Computed values

With MACE-MPA-0 (machine-learned potential), we obtain for ScReNi4 (space group F-43m) a lowest optical phonon frequency at Γ (imaginary shown as negative) of 33.32 cm^-1. With GGA-PBEsol, we obtain for Sc5TiW2Zn4 (space group I4mm) a volume of 17.6 A^3/atom. With r²SCAN, we obtain for CdHBr (space group P1) a mean clamped-ion dielectric constant of 3.409 and an orientationally averaged refractive index in the long-wavelength limit of 1.846. With HSE, we obtain for Ba2AgCu (space group R3m) (remark: without LO-TO splitting) a highest phonon wavenumber at q = 0 (without LO–TO splitting) of 124 cm^-1. Calculations on ordered Ga0.625In0.375P (space group P3m1) with GGA-PBEsol (remark: without LO-TO splitting) yield a highest phonon wavenumber at q = 0 (without LO–TO splitting) of 378 cm^-1. With LDA, we obtain for full-Heusler MnCo2Al (+0.8% (001) biaxial strain) an average DOS within approximately ±0.2 eV of the Fermi level of 0.572 states/eV per atom, a Fermi-surface average of vF of 1.540 10⁵ m/s, a degree of spin polarisation around EF of 82.58 % and a maximum local spin moment of 2.505 Bohr magnetons. Calculations on MgIr2In (space group Fm-3m) with GGA-PBEsol yield a volume of 15.6 A^3/atom. Calculations on Hf3C2 (space group P-3m1) with HSE yield a formation energy from the elements of -0.87 eV per atom. With TASK, we obtain for NiC2N2SeS (space group Cm) (+3% uniaxial strain along [010], other dimensions held) a magnetic moment of 0.29 μB/atom. With r²SCAN, we obtain for La3PSe2 (space group C2/m) an average DOS within approximately ±0.4 eV of the Fermi level of 0.468 states/eV per atom. Calculations on Ta2NbWS6 (space group R3) with r²SCAN yield a volume of 17.7 A^3/atom. With rVV10, we obtain for BeInAlTeSe3 (space group P1) (remark: doubtful: it includes the strain energy of another functional's geometry) a formation energy from the elements of -0.59 eV per atom. With GGA-PBEsol, we obtain for SrAgIn2Ge (space group I4mm) an elastic constant C33 of 108.0 GPa, an elastic constant C44 of 29.44 GPa and a ν_VRH of 0.329. When unstrained Cu2HgSiTe4 (stannite, I-42m) is measured, the density is 6.551 g/cm³ (300 K, X-ray). When unstrained Cu2HgSiTe4 (tetragonal, I-42m) is measured, a = 6.092, c = 11.831 Å. With r²SCAN, we obtain for stannite Cu2HgSiTe4 (space group I-42m) (+3% (110) biaxial strain) a cell parameter a of 6.182 Å, a lattice constant c of 12.20 Å, a density of 6.180 g/cm³, a mean NN distance of 2.621 Å, a minimum distance from Hg to its nearest neighbors of 2.861 Å and a maximum first-shell Hg–neighbour separation r_max of 2.906 Å. Calculations on K2YTlI6 (space group R3) with r²SCAN yield a formation energy from the elements of -1.63 eV per atom. Calculations on Rb2LaBiTe2S2 (space group P2/m) with GGA-PBEsol yield a formation energy from the elements of -1.16 eV per atom. With GGA-PBEsol, we obtain for TiRh (space group Cmcm) (lattice parameters set to VRh values) an average DOS within approximately ±0.4 eV of the Fermi level of 0.890 states/eV per atom. With r²SCAN, we obtain for BaCaBeSb2 (space group Cmc21) (under 0.5 GPa) a lowest optical phonon frequency at Γ (imaginary shown as negative) of 54.65 cm^-1. Calculations on V2CdCl6 (space group C2/m) with rVV10 (remark: not the ground state) yield a cell parameter a of 13.08 Å, a unit-cell edge length b of 3.725 Å, a lattice constant c of 8.642 Å, a density of 3.431 g/cm³, a mean NN distance of 2.517 Å and a conventional-cell β of 101.0 degrees. Calculations on CaTiPt2In (space group I-4m2) with LDA yield a formation energy from the elements of -0.74 eV per atom. Calculations on KLiSO4 (space group F-43m) with GGA-PBEsol yield a Voigt–Reuss–Hill shear modulus of 6.78 GPa, an aggregate Young's modulus Y (VRH) of 19.32 GPa, an elastic constant C11 of 44.04 GPa, an elastic constant C12 of 41.75 GPa and an elastic constant C44 of 17.49 GPa. With r²SCAN, we obtain for FrCsBr2Cl2 (space group P-1) a bulk modulus B0 of 9 GPa. With r²SCAN, we obtain for YTiB4 (space group Pmmm) a density of 4.806 g/cm³, a mean NN distance of 2.018 Å, a mean interatomic distance between yttrium and its 12 nearest neighbouring atoms of 2.604 Å and a mean interatomic distance between titanium and its 12 nearest neighbouring atoms of 2.505 Å. With LDA, we obtain for aluminium vanadate (AlVO4) (space group F-43m) (+1% (001) biaxial strain) a theoretical band gap Eg of 3.29 eV.